Computed values

Calculations on SrRu2Ga5 (Immm) with r2SCAN+rVV10 yield a calculated band gap of 0.0 eV.